Simulation summary

| formula | space group | method | mh* (harmonic average over directions) [m₀] |
|---|---|---|---|
| InCu₇O₄ | C2/m | optB88-vdW | 1.339 |